Calculated properties

| formula | space group | system | theory | result |
|---|---|---|---|---|
| Ga4PAs3 | Amm2 | - | r²SCAN | minimum optical phonon frequency ω_min at the Γ point (imaginary modes negative) 65.38 cm^-1 |
| tungsten diselenide | - | 2D sheet | revPBE | minimum optical phonon frequency ω_min at the Γ point (imaginary modes negative) 166.9 cm^-1 |
| monoclinic Ga₄Al₂P₃Sb₃ | Pm | - | PET-OMat-S (machine-learned potential) | minimum optical phonon frequency ω_min at the Γ point (imaginary modes negative) 40.39 cm^-1 |
| trigonal Sn₂C₅Si | P3m1 | - | PET-MAD-S 1.6 (machine-learned potential) | minimum optical phonon frequency ω_min at the Γ point (imaginary modes negative) 73.37 cm^-1 |
| Cd3Hg3Zn2Se8 | Cmm2 | - | Stillinger-Weber (force field) | minimum optical phonon frequency ω_min at the Γ point (imaginary modes negative) 52.48 cm^-1 |
| cubic Mg₃PH₃ | Pm-3m | - | LDA | minimum optical phonon frequency ω_min at the Γ point (imaginary modes negative) -232.3 cm^-1 |
| orthorhombic RuMo₃Si₈ | Cmmm | - | PET-OMat-S (machine-learned potential) | minimum optical phonon frequency ω_min at the Γ point (imaginary modes negative) 51.26 cm^-1 |
| tetragonal Al₂GaAs₃ | I-4m2 | - | SevenNet-l3i5 (machine-learned potential) | minimum optical phonon frequency ω_min at the Γ point (imaginary modes negative) 82.95 cm^-1 |
| hexagonal Sb₂InP₃ | P-6m2 | - | MACE-MPA-0 (machine-learned potential) | minimum optical phonon frequency ω_min at the Γ point (imaginary modes negative) 57.36 cm^-1 |
| trigonal ZrRu₂N₃ | P-3m1 | - | PET-OMat-S (machine-learned potential) | minimum optical phonon frequency ω_min at the Γ point (imaginary modes negative) -129.6 cm^-1 |
| SrCaPbTiO6 | I-4 | - | MACE-MPA-0 (machine-learned potential) | minimum optical phonon frequency ω_min at the Γ point (imaginary modes negative) -127.9 cm^-1 |
| cubic calcium chloride | Fm-3m | - | PBE | minimum optical phonon frequency ω_min at the Γ point (imaginary modes negative) 141.6 cm^-1; ε∞ (isotropic average) 3.084 |
| trigonal InBNP | P3m1 | at 8 gigapascals | PET-OMat-S (machine-learned potential) | minimum optical phonon frequency ω_min at the Γ point (imaginary modes negative) 120.3 cm^-1 |
| Al4PAs3 | Amm2 | - | PBEsol+D3(BJ) | minimum optical phonon frequency ω_min at the Γ point (imaginary modes negative) 67.29 cm^-1 |
| trigonal Pb₄SSe₂Te | P3m1 | - | PBEsol | minimum optical phonon frequency ω_min at the Γ point (imaginary modes negative) 21.56 cm^-1 |
| half-Heusler DyNiSb | - | - | MACE-MPA-0 (machine-learned potential) | minimum optical phonon frequency ω_min at the Γ point (imaginary modes negative) 148.2 cm^-1 |
| monoclinic Zn₂GaSc₃O₈ | Cm | - | SevenNet-l3i5 (machine-learned potential) | minimum optical phonon frequency ω_min at the Γ point (imaginary modes negative) 92.52 cm^-1 |
| trigonal GaAlAsSb | P3m1 | - | MACE-MPA-0 (machine-learned potential) | minimum optical phonon frequency ω_min at the Γ point (imaginary modes negative) 25.07 cm^-1 |
| rhombohedral scandium oxide | R-3c | ε = -3% along [1-100], all other strain components zero | r²SCAN | minimum optical phonon frequency ω_min at the Γ point (imaginary modes negative) 215.5 cm^-1 |
| γ-molybdenum monocarbide | - | - | PBE | minimum optical phonon frequency ω_min at the Γ point (imaginary modes negative) 523.6 cm^-1 |
| zinc-blende boron phosphide | F-43m | -1% axial strain in the [110] direction | PBE | minimum optical phonon frequency ω_min at the Γ point (imaginary modes negative) 800.5 cm^-1 |
| fluorite CdF2 | Fm-3m | - | PBE | minimum optical phonon frequency ω_min at the Γ point (imaginary modes negative) 195.8 cm^-1 |
| tetragonal Ba₂PbHf₃O₉ | P4/mmm | - | MACE-MPA-0 (machine-learned potential) | minimum optical phonon frequency ω_min at the Γ point (imaginary modes negative) -74.25 cm^-1 |
| quartz (silica) | P3₁21 | at 20 gigapascals | Vashishta (force field) | minimum optical phonon frequency ω_min at the Γ point (imaginary modes negative) 160.2 cm^-1 |
| wurtzite indium antimonide | P6₃mc | ε = +2.4% along [1-100], all other strain components zero | PBE | minimum optical phonon frequency ω_min at the Γ point (imaginary modes negative) 31.48 cm^-1 |
| NbZrC2 | P4/mmm | - | r²SCAN | minimum optical phonon frequency ω_min at the Γ point (imaginary modes negative) 213.9 cm^-1 |
| B2 iron rhodium | Pm-3m | (001) plane strained biaxially by -1.5% | PET-OMat-S (machine-learned potential) | minimum optical phonon frequency ω_min at the Γ point (imaginary modes negative) 190.9 cm^-1 |
| monoclinic Ga₃Al₃N₄As₂ | Cm | - | PBE | minimum optical phonon frequency ω_min at the Γ point (imaginary modes negative) 47.53 cm^-1 |
| monoclinic GaAl₂P₂As | Cm | - | SevenNet-l3i5 (machine-learned potential) | minimum optical phonon frequency ω_min at the Γ point (imaginary modes negative) 72.14 cm^-1 |
| hexagonal ReSSe | P-6m2 | - | rVV10 | minimum optical phonon frequency ω_min at the Γ point (imaginary modes negative) 23.94 cm^-1 |
| tetragonal Sr₂Ti₂P₂OF₂ | I4/mmm | - | SevenNet-0 (machine-learned potential) | minimum optical phonon frequency ω_min at the Γ point (imaginary modes negative) 84.56 cm^-1 |
| tetragonal Ta₃GeO₈ | I-42m | - | MACE-MPA-0 (machine-learned potential) | minimum optical phonon frequency ω_min at the Γ point (imaginary modes negative) -168.1 cm^-1 |